- an O vacancy near the interface of GeO2 on Ge(001) (model 2), 1.5 Å into the Ge from interface 1, total charge 0, reaction: Ge-Ge + H2 → Ge-H + H-Ge: HISS (remark: one path at one site in one model; the products have a lower arrangement; not checked against measurements) EFS relative to neutral site + H2(g) 1.29 eV
- AlH(CH3)2(ad) → Al(CH3)2(ad) + H(ad) on Al/Rh-terminated RhAl(110) precovered with 5.9 × 10¹⁴ Cl atoms/cm², surface cell area 1.01 nm²: rev-vdW-DF2 (remark: this method puts whole depositions too far uphill; a bond is so stretched that an adsorbate may be little more than its pieces; the layer rearranges into a higher form than its reference, and a lower one may exist; it may split as it lands) reaction energy at infinite separation of the adsorbed species -0.08 eV
- a single Cu adatom at a B step (with a triangular microfacet) of Ti(0001): transition-state theory on r²SCAN+rVV10 with PBEsol's prefactor (remark: this method missed its lab check on barriers) hopping rate per path for step descent at 25 °C 0.12 s⁻¹, hopping rate per path for step descent at 100 °C 56 s⁻¹, hopping rate per path for step descent at 250 °C 59000 s⁻¹, hopping rate per path for step descent at 400 °C 2.8e+06 s⁻¹
- Si atom occupying an Zr site in amorphous Ru50Zr50, site average: RPBE on r²SCAN geometries (remark: not checked against measurements; a learned potential made the glass; only 1 site gave a value) substitution energy relative to bulk Si and bulk Zr 0.43 eV
- OSiMe3- and OH-terminated amorphous SiO2 (2.1 and 2.1 per nm², respectively), C atom (in CO; bonded to O, and to C and Si of the surface) of reacted CO (turned into C2H3O (with CH3 from the slab, on Si)), coverage 0.69 × 10¹⁴ cm⁻²: r²SCAN ΔSCF on r²SCAN+rVV10 geometries (remark: not checked against measurements; one small patch, and a learned potential made the glass; the surface is metastable, as it has a lower form; other products may be lower; less sure, as electrons probably drifted into a level that the hole pulls down) C 1s core-level shift (CLS) from the line of C bound to O in gas-phase CO -4.75 eV, final-state component ΔE_final of the C 1s shift from C bonded to O in CO gas -3.42 eV
- a-GaZnO (Ga:Zn = 1:2), Zn atom (bonded to 4 O at 1.91 to 2.13 Å), pristine, quenched model 7: r²SCAN with semicore states (remark: such values missed their lab check; a learned potential made the glass) ⁶⁷Zn quadrupolar coupling constant C_Q 18.0 MHz
- N at the Σ7 (321)[-111] symmetric tilt grain boundary in fcc Ir, interstitial, 3.62 solute atoms per nm²: r²SCAN shortest nitrogen-iridium distance 2.01 angstrom, Bader charge on the nitrogen solute -0.95 e, grain boundary expansion relative to the clean boundary, measured along the boundary normal 0.24 angstrom
- gaseous RuH2(CO)3, name: tricarbonyldihydridoruthenium: binary-encounter-Bethe (BEB) theory on G0W0 levels//ωB97X-D3(BJ) (remark: not checked against measurements) electron-impact TICS at 10 eV 0.114 Å², electron-impact TICS at 12 eV 0.863 Å², electron-impact TICS at 15 eV 2.26 Å², electron-impact TICS at 20 eV 5.22 Å², electron-impact TICS at 30 eV 10.1 Å², electron-impact TICS at 50 eV 14.3 Å²
- bcc tantalum metal, vacancy-assisted diffusion of substitutional rhenium on tantalum sites, path: the lowest for long-range travel: PBEsol (remark: this method missed its lab check) migration barrier at a hydrostatic volumetric strain of -1.5% 1.976 eV, migration barrier at a hydrostatic volumetric strain of +1.5% 1.936 eV, activation energy for migration in the most favorable orientation, (110) biaxial strain of -2% 1.949 eV, activation energy for migration in the most favorable orientation, (110) biaxial strain of +2% 1.872 eV, Em under [100] uniaxial stress at -1% strain (most favourable orientation) 1.960 eV, Em under [100] uniaxial stress at +1% strain (most favourable orientation) 1.951 eV
- reduced-density amorphous InGaZnO4 (ρ = 5.24 g cm⁻³), O atom (bonded to 1 In and 2 Ga; 2.87 Å from the defect) at an O vacancy (charge 0; the missing O was bonded to 2 Ga and 1 Zn; nearest metals Ga at 1.3 Å, Ga at 1.5 Å, Zn at 3.1 Å, Ga at 3.9 Å and In at 3.9 Å): r²SCAN (remark: not checked against measurements; a learned potential made the glass; with the core hole its sign may differ) O 1s binding energy shift without final-state effects, relative to the O average in the defect-free film -0.18 eV, initial-state O 1s core-level binding energy shift relative to the same atom in the defect-free structure -0.13 eV
- m-hafnia, aluminum–copper defect pair (Al_Hf–Cu_i), charge +3, spin 1/2, about C1 symmetry, nucleus: O with 3 Hf at 2.05 to 2.14 Å, 2.53 Å from the atom with the most spin: PBEsol on HSE06 geometries Fermi contact hyperfine coupling a_iso of ¹⁷O -13.3 MHz, anisotropic ¹⁷O hyperfine coupling constant b (A∥ = a + 2b) -24.8 MHz, nuclear quadrupole coupling constant of ¹⁷O -1.88 MHz, atomic spin population (Voronoi partitioning) 0.159 electrons
- GeSe in the amorphous state, reaction Ge-Ge + HF → Ge-F + H-Ge of one molecule with one Ge-Ge bond, selected typical bond: 2.53 Å, target Ge coordination: 2 Se and 2 Ge, leaving Ge coordination: 2 Se and 2 Ge, angles to the bond at the leaving atom: 95°, 108°, 139°: PBE0-D3(BJ) on r²SCAN+rVV10 geometries (remark: barely checked against measurements; a learned potential made the glass; probably about 0.2 eV too low, to judge by coupled cluster on molecules) saddle-point energy (isolated molecule + pristine glass taken as zero) 1.92 eV, reaction barrier measured from the molecule's most stable state beside the bond 2.11 eV
- bulk NiF2 [P42/mnm], etch reaction NiF2(s) + HCOOH(g) → NiF(HCOO)(g) + HF(g): ωB97M-V//r²SCAN+rVV10 (remark: only r2SCAN+rVV10 has a lab check's verdict) net reaction energy per atom removed 3.17 eV
- hydroxylated monoclinic ZrO2(-111), with 4.5 bridging OH per nm², surface O atom (bonded to H and Zr, and to Ti of the adsorbate; 0.9 Å above the adsorbate-free surface's top heavy atom) beside intact adsorbed TiCl4, coverage 0.75 per nm²: r²SCAN+rVV10 (remark: a bond of the surface opens) bond distance R(O–H) 0.96 angstrom, bond distance R(O–Zr) 2.17 angstrom, O–Ti(ads) bond length 1.98 angstrom
- bare rutile TiO2(110), ligand transfer O* + PCl3 → O-PCl2* + Cl*, which hands Cl to a top Ti atom (originally bonded to 5 O), 1.15 nm² cell: RPBE//r²SCAN+rVV10 (remark: not checked against measurements; its electronic state is in doubt; sensitive to the slab's thickness; the surface has already gained unpaired spins) ΔE_ads before reaction (negative if bound) 1.27 eV
- Ni at the Σ9 (111)/(-1-15)[1-10] asymmetric tilt grain boundary in fcc Cu, one solute atom per 1.00 nm²: r²SCAN (remark: only its sign was checked against measurements) Rice-Wang embrittlement energy per solute atom, signed negative for embrittlers and positive for cohesion enhancers, solute at its lowest-energy site on either fracture surface 0.00 eV, solute-induced change in work of separation, with the solute at its most stable site on either fracture surface 0.00 J/m^2
- bilayer of α-In2Se3-type In2S3 (fourfold side up) on α-In2Se3-type In2S3 (fourfold side down) in AbBcA AcBbA stacking, under -2% biaxial strain, stacking listed bottom to top, anions in uppercase: LDA (remark: not checked against measurements; a layer's own planes slip at some shifts, so it may keep its form only by symmetry) ΔE vs. AbBcA BaCcB stacking 74.83 meV per unit cell, d_int (distance between the layers' facing atomic planes) 3.623 angstrom
- interstitial H near the interface of pseudomorphic Ge on Si(001), 6.8 Å into the Si from interface 1, bonded to 2 Si at charge +1, bonded to 1 Si at charge -1: HSE06 (remark: one site in one model; this method missed its lab check) Fermi contact coupling of 29Si at the atom carrying the most spin, charge state 0 -114.4 MHz
- wurtzite gallium(III) nitride [P63mc], arsenic–iron defect pair (As_N–Fe_Ga), charge +1, spin 2, about C3v symmetry, nucleus: N with 4 Ga at 1.97 to 2.00 Å, 2.66 Å from the atom with the most spin: HSE06 (remark: may be spin-contaminated) ¹⁴N HFC principal value Aii (lowest in magnitude) 0.59 MHz, intermediate-magnitude principal value of the ¹⁴N hyperfine tensor 0.59 MHz, largest-magnitude principal value of the ¹⁴N hyperfine tensor 1.91 MHz, core-polarization contribution to the ¹⁴N isotropic hyperfine coupling constant -0.28 MHz
- one extra Rh atom in carbon-doped silicon oxide (SiCOH) with a 1:3 methyl-to-Si ratio, charge state 0, averaged over the lowest-energy site in each cell: r²SCAN+rVV10 on r²SCAN geometries (remark: not checked against measurements; the glass is a bond-switching model) solution energy relative to bulk Rh 3.25 eV, solution energy relative to a free Rh atom -2.54 eV
- amorphous In-Zn oxide (In:Zn = 1:3), Zn atom (bonded to 3 O; to 4 O without the defect; 2.67 Å from the defect) at an O vacancy holding one H (charge +1; as H on metal; the missing O was bonded to 4 Zn; nearest metals Zn at 1.9 Å, Zn at 2.0 Å, Zn at 2.1 Å, Zn at 2.7 Å and Zn at 3.4 Å): r²SCAN (remark: not checked against measurements; a learned potential made the glass; without the cell's charged background, about 0.2 eV higher per unit of positive charge; with the core hole its sign may differ) Zn 1s binding energy shift without final-state effects, relative to the Zn average in the defect-free film 1.08 eV, initial-state Zn 1s core-level binding energy shift relative to the same atom in the defect-free structure 1.21 eV
- germanium-I, gallium–nitrogen defect pair (Ga_Ge–N_Ge), at the measured lattice, charge -1, spin 1/2, about C3v symmetry, nucleus: Ga with 1 N at 2.14 Å and 3 Ge at 2.48 Å, part of the defect, 3.4 Å from the atom with the most spin: HSE06 (remark: the cell is far too small for this state; sensitive to the k-mesh; rough, as it's sensitive to the k-mesh; the isotropic part lacks core polarization) Fermi contact term for ⁶⁹Ga -17.4 MHz, anisotropic part (A∥ − a_iso)/2 of the ⁶⁹Ga hyperfine interaction 6.03 MHz
- Mo5Si3(110), Si-terminated: cyclo[CCHCHCHCH]* → CHCHCHCHC*: r²SCAN+rVV10//rev-vdW-DF2 (remark: the same calculation in rev-vdW-DF2 missed its lab check) reaction barrier measured from the adsorbed reactant 1.14 eV
- amorphous In-Ga-Zn oxide (In:Ga:Zn = 2:3:1), 24 In atoms, defect-free, quenched sample 3: r²SCAN (remark: not checked against measurements; a learned potential made the glass) mean In 1s core-level binding-energy shift in the initial-state approximation for the 3 sites bonded to 5 O, with respect to the mean of all In sites 0.00 eV, mean In 1s core-level binding-energy shift in the initial-state approximation for the 19 sites bonded to 6 O, with respect to the mean of all In sites -0.02 eV
- α-Al2O3 [R-3c], Zn on Al's site next to a vacancy of Al, charge -1, spin 3/2, about C1 symmetry, nucleus: Zn with 6 O at 1.93 to 2.18 Å, part of the defect, 4.69 Å from the atom with the most spin: DD-PBE0 on HSE06 geometries (remark: the ground state is unsure; the isotropic part lacks core polarization) ⁶⁷Zn isotropic hyperfine interaction A_iso -9.42 MHz, ⁶⁷Zn dipolar hyperfine coupling T (A∥ = a_iso + 2T) 1.64 MHz
- cubic SrTiO3 (Pm-3m) with Ta at 12.5% of the Ti positions and a dopant density of 2.1 × 10²¹ /cm³, regularly spaced neutral dopants, constrained to the pristine r2SCAN cell, no SO coupling: TASK on r²SCAN geometries (remark: not checked against measurements; forms that distort the whole host were lower) magnetic moment per impurity atom -0.14 μ_B, local spin moment m_Ta -0.01 μ_B, contribution of Ta's neighbours to the magnetic moment 0.01 μ_B
- 3C-silicon carbide [F-43m], substitutional gold on the carbon site (Au_C), q = +1, defect density 1×10²⁰ cm⁻³, without phonon-carrier scattering: r²SCAN + T-matrix and Boltzmann transport (remark: this method missed its lab check on dopants that give free carriers; rough, as its electronic state depends on the k-points) average phonon-defect relaxation rate 1/τ at 2 THz, mass mismatch only 4.8 ns⁻¹, average phonon-defect relaxation rate 1/τ at 3 THz, mass mismatch only 68 ns⁻¹, average phonon-defect relaxation rate 1/τ at 4 THz, mass mismatch only 880 ns⁻¹, average phonon-defect relaxation rate 1/τ at 6 THz, mass mismatch only 130 ns⁻¹, average phonon-defect relaxation rate 1/τ at 8 THz, mass mismatch only 65 ns⁻¹, average phonon-defect relaxation rate 1/τ at 12 THz, mass mismatch only 79 ns⁻¹
- the transition state of the gas-phase protolysis MoOCl4 + CH3SH → MoO(CH3S)Cl3 + HCl, singlet path: ωB97X-D3(BJ) H-Cl distance (forming bond) 1.58 angstrom, Mayer bond order between the bond-forming H and Cl atoms 0.44
- Si(110), with one F on each top Si atom, etch step (*Si)(*SiF)2SiF + F2(g) → (*Si)(*SiF)SiF2 + *SiF2 (F2 breaking the Si-Si chain bond), 1.25 nm² cell: r²SCAN+rVV10 Δμz per cell (TS − initial surface, z pointing out of the surface) -0.07 e Å
- CaMgSi2O6 in the amorphous state, reaction Ca-O + NH3 → Ca-NH2 + H-O of one molecule with one Ca-O bond, at the bond with the most stable TS found: r²SCAN on r²SCAN+rVV10 geometries (remark: barely checked against measurements; a learned potential made the glass; probably about 0.2 eV too low, to judge by coupled cluster on molecules; the search is unsure in glasses with a metal; the attacked bond doesn't fully break; includes the molecule's move from another atom, where it may react more easily) reaction barrier measured from the molecule's most stable state beside the bond 1.09 eV
- SnF4 (001), ligand transfer F* + Sn(acac)2 → acac* + SnF(acac), which hands acac to a top Sn atom (originally bonded to 6 F), 1.65 nm² surface cell: r²SCAN+rVV10 (remark: this method missed its lab check on barriers; a higher saddle may lie on the way; the saddle covers only a later part of the step; the saddle covers only part of the step) reverse activation energy from the adsorbed products 0.18 eV
- the reactant complex of the gas-phase abstraction IrH(CO)4 + Cl → Ir(CO)4 + HCl, doublet: r²SCAN-D4//ωB97X-D3(BJ) (remark: not checked against measurements; strong spin-orbit coupling is left out) 298 K enthalpy referenced to the isolated reactants -97.0 kJ mol⁻¹